{"formula": "In-Zn-O in the amorphous phase (In:Zn at. ratio 1:5)", "case": "Zn atom (bonded to 3 O; to 4 O without the defect; 3.74 Å from the defect) at an O vacancy holding one H (charge -1; as H on metal; the missing O was bonded to 1 In and 3 Zn; nearest metals Zn at 1.8 Å, Zn at 2.2 Å, In at 2.3 Å, Zn at 2.5 Å and Zn at 3.1 Å)", "xc": "HSE06 on r2SCAN geometries", "remark": "such values missed their lab check; a learned potential made the glass; it may ionize in a larger cell; metals trap two of the electrons, and in HSE06 such forms are almost never as stable as charge +1", "⁶⁷Zn quadrupole coupling constant (C_Q) [MHz]": 22.5}
{"formula": "wz-GaN:Mg,Ti with 8.33% Mg and 8.33% Ti as percentages of all cation sites", "case": "(0001)-oriented film at -2% biaxial strain, single Ga40Mg4Ti4N48 special quasirandom structure", "xc": "r2SCAN+rVV10", "remark": "this method missed its lab check", "ε∞ perpendicular to c": 5.50, "εzz^∞ (z ∥ c)": 5.86}
{"formula": "gas-phase reaction Ta((CH3)3CN)(N(CH3)2)3 → TaH((CH3)3CN)(N(CH3)2)2 + CH3NCH2", "xc": "optB88-vdW//PBE0-D3(BJ)", "remark": "not checked against measurements", "ΔrH(298 K) [kJ/mol]": 176.2}
{"formula": "polar orthorhombic (Pca21) HfO2 with Ca on 3.12% of the cation sites and compensating vacancies on 1.56% of the O sites", "case": "film orientation (111), biaxial strain -1%, one Hf31CaO63 SQS, switching path: uniform, via Pbcm, oxygen through the cation planes", "xc": "r²SCAN", "remark": "the same calculation in r2SCAN+rVV10 missed its lab check; real films switch at far lower fields", "intrinsic coercive field from the maximum slope of the switching path, forward [MV/cm]": 20.2, "ideal coercive field from the steepest point of the switching energy profile, backward [MV/cm]": 19.6}
{"formula": "In-Ga-O in the amorphous phase (In:Ga at. ratio 1:2)", "case": "hydroxyl's O at interstitial H (charge +1)", "xc": "LAK on r2SCAN geometries", "remark": "such values missed their lab check; a learned potential made the glass; some sites include a lasting rearrangement of the glass", "absolute value of C_Q(¹⁷O), averaged over 8 sites [MHz]": 5.56, "smallest magnitude of C_Q = e²qQ/h for ¹⁷O among 8 sites [MHz]": 4.17, "¹⁷O C_Q magnitude (max of 8 sites) [MHz]": 6.47, "1σ variation over 8 sites in the unsigned ¹⁷O NMR quadrupolar coupling C_Q [MHz]": 0.89}
{"formula": "amorphous sp² network of BN", "case": "one N2 molecule, passing through one cell's bottleneck ring (9 B, 9 N), centered 2.13 Å from the nearest glass atom before insertion, nearest contact N···N = 2.48 Å", "xc": "transition-state theory on r2SCAN+rVV10", "remark": "not checked against measurements; the glass is a bond-switching model; for the intact gas, which may also react with the glass; uncertain by an order of magnitude or more; a real film may be far more permeable", "decimal logarithm of the permeability P (mol m⁻¹ s⁻¹ Pa⁻¹) of that simulation cell in the dilute-gas limit at 25 °C": -35.8, "decimal logarithm of the permeability P (mol m⁻¹ s⁻¹ Pa⁻¹) of that simulation cell in the dilute-gas limit at 200 °C": -28.1, "decimal logarithm of the permeability P (mol m⁻¹ s⁻¹ Pa⁻¹) of that simulation cell in the dilute-gas limit at 400 °C": -24.2}
{"formula": "monoclinic hafnium oxide", "sg": "P2_1/c", "case": "F_{O}–H_{i} center, O site in a shell of 3 Hf, mean radius 2.08 Å, charge states -1 and -2 with net moments of 1 μB and 0 μB respectively, the -2 state being metastable", "xc": "HISS", "remark": "one charge is never the lowest (negative U); the host also self-traps holes; such values missed their lab check", "luminescence band width at 0 K for capture of a hole by the defect with charge -2 [eV]": 0.50}
{"formula": "gaseous AlFI", "case": "name: fluoroiodoaluminium", "xc": "ωB97M-V without VV10//ωB97X-D3(BJ)", "dipole moment [D]": 1.69}
{"formula": "a Si dangling bond (backed by two O and one Si) near the interface of SiO2 on Si(111)", "case": "1.4 Å into the amorphous SiO2 from interface 1, total charge 0, reaction: Si• + NH3 → Si-NH2 + H", "xc": "RPBE", "remark": "one path at one site in one model; the released atom ends up bonded, not free; an end point may not be fully relaxed; not checked against measurements", "energy of the initial state with respect to the neutral dangling bond plus free NH3 [eV]": 0.70}
{"formula": "the gas-phase reaction cyclo[CH(CH2CH3)CH2CH2CH2CH2] → cyclo[CH2CH2CH2CH2CH] + C2H5", "xc": "CCSD(T)//PBE0-D3(BJ)", "ΔrH(298 K) [kJ/mol]": 354.3}
{"formula": "bare Pt(111)", "case": "one impact of a neutral 4 eV Xe atom, incident at 45° from the normal, on a line that passes 0.92 Å from Pt at the top and 1.05 Å from Pt at the top, slab at 0 K", "xc": "r2SCAN molecular dynamics", "remark": "one trajectory, not a mean", "final kinetic energy of the remaining atoms after 436 fs [eV]": 0.67, "ΔE_pot at end of run (436 fs) [eV]": 0.79, "E_diss (damping into the surrounding solid, end of the 436 fs run) [eV]": 0.36}
{"formula": "neutral F atom interacting with a neutral Re atom in vacuum", "case": "b = 0 trajectory on the lowest electronic state found, as a function of relative translational energy", "xc": "scalar-relativistic PBE0", "remark": "not checked against measurements", "closest-approach distance at 300 eV [Å]": 0.696, "closest-approach distance at 1000 eV [Å]": 0.4974, "closest-approach distance at 3000 eV [Å]": 0.3397}
{"formula": "amorphous phase of In-Ga-Zn-O with 1:1:2 cation stoichiometry", "case": "Zn atom (with a share of the trapped electrons; neighbours O at 1.94, 2.02 and 2.02 Å; nearest metal In at 2.66 Å; 1.62 Å from the defect) at an O vacancy (charge 0; the missing O was bonded to 1 In, 1 Ga and 2 Zn; nearest metals Zn at 1.6 Å, In at 1.9 Å, Zn at 2.3 Å, Ga at 2.5 Å and Zn at 3.2 Å)", "xc": "HSE06 ΔSCF on r2SCAN geometries", "remark": "not checked against measurements; a learned potential made the glass; it may ionize in a larger cell; includes a lasting rearrangement of the glass", "Zn 2p XPS binding energy shift vs. the mean over Zn atoms in the defect-free film [eV]": -0.50}
{"formula": "gaseous NiS", "case": "name: nickel monosulfide", "xc": "ωB97M-V//ωB97X-D3(BJ)", "remark": "not checked against measurements; the double hybrid and the other functionals disagree; not a one-electron transition, so may not be a spectrum's first strong band", "vertical EA [eV]": 1.86}
{"formula": "low quartz (silica)", "case": "B_{Si}–Mg_{Si} center, charge -2, spin 1/2, about C1 symmetry, nucleus: B with 4 O at 1.44 to 1.47 Å, part of the defect, 1.47 Å from the atom with the most spin", "xc": "HSE", "remark": "in a test radical the isotropic part was over 25% off the all-electron value", "smallest-magnitude principal value of the ¹¹B hyperfine tensor [MHz]": -12.7, "intermediate-magnitude principal value of A(¹¹B) [MHz]": -23.9, "largest-magnitude principal value of A(¹¹B) [MHz]": -25.8, "core-polarization contribution to the ¹¹B isotropic hyperfine coupling constant [MHz]": 2.35}
{"formula": "interstitial-type H defect near the boundary of non-crystalline ZrO2 on non-crystalline Al2O3", "case": "amorphous ZrO2 layer, 2.8 Å away from interface 1, bonded to 1 oxygen when the charge is +1 and to 2 zirconium when it is -1", "xc": "TASK", "remark": "one site in one model; a metastable level in HSE06; the glass itself may hold the carrier; the H stays a proton, with its electrons on the stack's own atoms; its depth differs with its charge; the same calculation in HSE06 missed its lab check", "(+1/0) charge transition level above the VBM of amorphous ZrO2 [eV]": 4.19}
{"formula": "platinum silicide", "sg": "Pnma", "case": "chlorine displaced off-center from the platinum lattice site", "xc": "PBEsol + defect scattering theory", "remark": "not checked against measurements; the crystal distorts easily, so it may depend on the cell; may depend on the cell's size; another form has nearly the same energy", "orientationally averaged specific residual resistivity (dilute limit) [μΩ cm per at.%]": 52.8, "dρ_0,a/dc (c → 0) [μΩ cm per at.%]": 40.0, "b-axis residual resistivity per atomic percent in the dilute limit [μΩ cm per at.%]": 49.9, "c-axis residual resistivity per atomic percent in the dilute limit [μΩ cm per at.%]": 68.5}
{"formula": "Al0.75Sc0.25N (wurtzite), Ga content 8.33% of cation sites", "case": "(0001)-oriented film at 0% biaxial strain, single Al32Sc12Ga4N48 special quasirandom structure", "xc": "r²SCAN", "remark": "the same calculation in r2SCAN+rVV10 missed its lab check", "ε∞ perpendicular to c": 4.86, "εzz^∞ (z ∥ c)": 5.07}
{"formula": "Ga-Zn-O in the amorphous phase (Ga:Zn at. ratio 1:5)", "case": "Zn atom (with a share of the trapped electrons; neighbours O at 1.96 and 2.07 Å; nearest metal Zn at 2.41 Å; 3.46 Å from the defect) at interstitial H (charge -1; as a hydroxyl; nearest metals Zn at 2.5 Å, Zn at 2.5 Å, Zn at 2.6 Å, Zn at 2.6 Å and Zn at 3.1 Å)", "xc": "r2SCAN ΔSCF", "remark": "not checked against measurements; a learned potential made the glass; metals trap two of the electrons, and in HSE06 such forms are almost never as stable as charge +1; includes a lasting rearrangement of the glass; without the cell's charged background, about 0.2 eV higher per unit of positive charge", "Zn 2p XPS binding energy shift vs. the mean over Zn atoms in the defect-free film [eV]": 0.24}
{"formula": "amorphous In-Ga-Zn oxide (In:Ga:Zn = 2:1:2)", "case": "O atom (bonded to 1 In and 3 Zn; 2.50 Å from the defect) at an O vacancy (charge +2; the missing O was bonded to 2 In and 1 Zn; nearest metals In at 2.1 Å, In at 2.4 Å, Zn at 2.7 Å, Ga at 3.1 Å and Zn at 3.4 Å)", "xc": "LAK on r2SCAN geometries", "remark": "such values missed their lab check; a learned potential made the glass", "¹⁷O QCC (C_Q) [MHz]": 3.05}
{"formula": "clean Mo(110) surface", "case": "inhibitor layer of 1,3-dimethylimidazol-2-ylidene (bound by IMe → C5H7N2* + ½ H2), simulation cell cross-section 1.54 nm²", "xc": "RPBE//r2SCAN+rVV10", "remark": "r2SCAN+rVV10 missed its lab check on layers' densities and losses", "mean reaction energy of the molecules added between 0 and 0.7 per nm² [eV]": -1.25, "mean reaction energy of the molecules added between 0.7 and 1.3 per nm² [eV]": -0.96, "mean reaction energy of the molecules added between 1.3 and 2 per nm² [eV]": -0.29, "mean reaction energy of the molecules added between 2 and 2.6 per nm² [eV]": 0.05, "mean reaction energy of the molecules added between 2.6 and 3.3 per nm² [eV]": 1.11}
{"formula": "amorphous InGaZnO4 of low density (5.53 g/cm³)", "case": "O atom (bonded to 1 In, 1 Ga and 1 Zn; to 1 In, 1 Ga and 2 Zn without the defect; 3.46 Å from the defect) at interstitial H (charge -1; as a hydroxyl; nearest metals Zn at 2.4 Å, Zn at 2.5 Å, Zn at 2.7 Å, In at 3.2 Å and Ga at 3.3 Å)", "xc": "r²SCAN", "remark": "such values missed their lab check; a learned potential made the glass; it may ionize in a larger cell; metals trap two of the electrons, and in HSE06 such forms are almost never as stable as charge +1; includes a lasting rearrangement of the glass", "¹⁷O QCC (C_Q) [MHz]": -5.15, "quadrupole asymmetry parameter η": 0.64}
{"formula": "Si(110) with a monolayer of H (one on each outermost Si atom)", "case": "etch step (*Si)(*SiH)SiF2 + HCl(g) → (*Si)SiClF2 + *SiH2 (HCl breaking the Si-Si chain bond; once the site has reacted with 1 HF), supercell cross-section 1.25 nm²", "xc": "RPBE//r2SCAN+rVV10", "remark": "not checked against measurements", "adsorption energy of the pre-reaction complex (negative if exothermic) [eV]": -0.02, "E(product) − E(separated reactants) [eV]": 0.53, "ΔE_rxn (separated reactants → product, best site found) [eV]": 0.54}
{"formula": "PtCl2(CO) + H2O → PtH(OH)Cl2(CO) (gas phase, oxidative addition)", "xc": "ωB97X-D3(BJ)", "O···H separation in the product after cleavage of this bond [Å]": 2.68, "Mayer bond order (MBO) of the cleaved O–H bond in the product": 0.06, "length of the newly formed Pt–O bond in the product [Å]": 1.91, "Pt–O Mayer bond order in the product (new bond)": 0.90, "length of the newly formed Pt–H bond in the product [Å]": 1.51, "Pt–H Mayer bond order in the product (new bond)": 0.91}
{"formula": "the aqueous reaction H15FSi10 (SMILES F[SiH]1[SiH]2[SiH2][SiH]3[SiH2][SiH]([SiH2]2)[SiH2][SiH]1[SiH2]3) + H2O2 → H15FOSi10 (SMILES F[SiH]1O[SiH]2[SiH2][SiH]3[SiH2][SiH]([SiH2]2)[SiH2][SiH]1[SiH2]3) + H2O", "case": "undissociated molecules at 1 mol/L in pure water, no explicit solvent", "xc": "ωB97M-V/C-PCM//B3LYP-D4", "remark": "checked against only a few measurements", "free-energy change ΔG from reactants to products at 25 °C [kJ/mol]": -502.4}
{"formula": "gas-phase dissociation C2HF3 → CF2=CH + F", "case": "parent molecule: trifluoroethylene", "xc": "ωB97M-V//ωB97X-D3(BJ)", "remark": "not checked against measurements", "energy required to break the bond at T = 0 K [eV]": 5.18}
{"formula": "hydroxylated α-Al2O3(0001) surface (15.3 bridging OH nm⁻²)", "case": "reaction O-H* + O-SiH2(NHtBu)* → (O)2SiH2* + tBuNH2 (later ligand exchange; following O-H* + SiH2(NHtBu)2 → O-SiH2(NHtBu)* + tBuNH2; the grafted Si is bonded to one O of the surface), periodic surface cell, 1.37 nm²", "xc": "ωB97M-V//r2SCAN+rVV10", "remark": "r2SCAN+rVV10 missed its lab check on barriers; a higher saddle may lie on the way; the by-product is still bonded", "reverse reaction barrier relative to the adsorbed product state [eV]": 0.37}
{"formula": "gas-phase reaction Zn(acac)2 → Zn(acac) + acac", "case": "acac: acetylacetonato", "xc": "PBE0-D3(BJ)", "d_reactant(Zn-O), leaving ligand [Å]": 1.937, "total Wiberg-Mayer bond index to the leaving ligand": 0.42, "q_Bader(LG), reactant (LG = leaving group) [e]": -0.69, "vertical electronic dissociation energy (unrelaxed fragments) [kJ/mol]": 474}
{"formula": "a stack of α-In2Se3-type Ga2Se3 (fourfold side up), α-In2Se3-type Ga2Se3 (fourfold side up) and α-In2Se3-type Ga2Se3 (fourfold side down) (bottom to top) in AcBbA BaCcB CaAbC stacking", "case": "sites lettered from the bottom, anions in capitals", "xc": "rev-vdW-DF2", "remark": "not checked against measurements", "cell parameter a (kept at the isolated-layer value) [Å]": 3.808}
{"formula": "Zr3Cu4Si4", "sg": "Immm", "case": "r²SCAN geometry, a < b < c setting", "xc": "r²SCAN", "ballistic conductance per unit area across the (111) plane [×10¹⁵ S/m²]": 0.395}
{"formula": "(H2)_i in a-GaZnO (Ga:Zn = 2:1)", "case": "mean over sites beside voids", "xc": "DD-PBE0 + transition-state theory with r2SCAN prefactors", "remark": "a learned potential made the glass; not checked against measurements", "decimal logarithm of the per-second rate of the lowest-barrier step from H2 to a metal-bonded H plus a hydroxyl group at 100 °C, charge 0": 1.5, "decimal logarithm of the per-second rate of the lowest-barrier step from H2 to a metal-bonded H plus a hydroxyl group at 250 °C, charge 0": 4.4, "decimal logarithm of the per-second rate of the lowest-barrier step from H2 to a metal-bonded H plus a hydroxyl group at 400 °C, charge 0": 6.0}
{"formula": "solid Ti(C5H12N3)2(C5H5)Cl (C5H12N3 has SMILES CN(C)C(=[N-])N(C)C)", "case": "molecular crystal, space group P21/c, 4 formula units per primitive cell", "xc": "rev-vdW-DF2", "remark": "this method missed its lab check on differences between like compounds; this functional's sublimation energies depend on the pseudopotentials", "static sublimation energy without vibrational contributions [kJ/mol]": 168.2, "approximate solid-to-gas enthalpy change at 298 K (static energy change − 2RT) [kJ/mol]": 163.2, "negative of the intermolecular lattice energy [kJ/mol]": 185.1, "energy change on relaxing an isolated molecule from its crystal geometry [kJ/mol]": -16.9}